Task: estimate the PBEsol result for a (001) film of NSc2 (thickness: approx. 7 Å).
Answer: work function Φ 2.88 eV

Task: estimate the PBEsol result for Si substituting for Ru in RuO2 (space group Pa-3) (1 in 8).
Answer: substitution energy -2.83 eV

Task: estimate the HSE06 result for a neutral Ge vacancy in VGeO4 (space group I-4) (30-atom cell) (remark: doubtful).
Answer: theoretical largest gap near E_F 3.031 eV

Q: What does BEEF-vdW give for neutral antisite Cu on the Fe sublattice (Cu_Fe) in cubic Cu3Fe4LaO12 (space group Im-3) (40-atom supercell, referenced to the pure elements) (remark: doubtful: it includes the strain energy of another functional's geometry)?
A: The defect formation energy is 2.04 eV.

Q: What does PBEsol give for orthorhombic Co3Fe2Ni2Pt (space group Cmmm)?
A: The volume is 11.3 A^3/atom.

Task: estimate the PBEsol+DMFT result for a neutral O interstitial (O_i) in trigonal MnO6SrTe (space group P312) (supercell size: 27 atoms).
Answer: long-time d-shell moment in the paramagnet (maximum over sites) 2.970 μ_B and largest instantaneous d-shell magnetic moment 3.171 μ_B

Q: What does r2SCAN give for tetragonal Rh3W(100) (space group I4/mmm) (9.5 Å thick film)?
A: The electronic density of states near the Fermi level (within about 0.2 eV) is 0.832 states/eV per atom.

Q: What does HSE06 give for a (100) film of CsHSe (~10 Å thick, indexed on the ordered crystal's axes, outermost Cs replaced by Na)?
A: The electron affinity is 2.10 eV.

Task: estimate the r2SCAN result for Sc8Rh4Co2NiPd (space group P2/m).
Answer: density 6.712 g/cm3, average distance from each atom to its closest neighbor 2.728 Å, length of lattice vector a 7.834 Å, b-axis lattice constant 4.511 Å, cell parameter along the c axis 7.846 Å and lattice angle β of the conventional cell 109.8 deg

Q: What does HSE06 give for a neutral vacancy on the Sc sublattice (V_Sc) in rhombohedral IrNi3Sc2 (space group R-3m) (supercell size: 24 atoms)?
A: The electronic density of states near the Fermi level (within about 0.4 eV) is 0.619 states/eV per atom.

Q: What does PET-OMat-S (machine-learned potential) give for tetragonal Pt4Rh4Ru (space group I4/mmm)?
A: The formation enthalpy is -0.03 eV/atom.

Q: What does r2SCAN give for Ta at the Sc position (Ta_Sc) (next to 3 N) in rhombohedral CN3Sc8 (space group R-3m) (sublattice concentration 1/16)?
A: The electronic density of states near the Fermi level (within about 0.4 eV) is 0.583 states/eV per atom.